Calculated properties

HfSnO4 in R-3m
functional: PBEsol
theoretical band-gap energy: 2.3 eV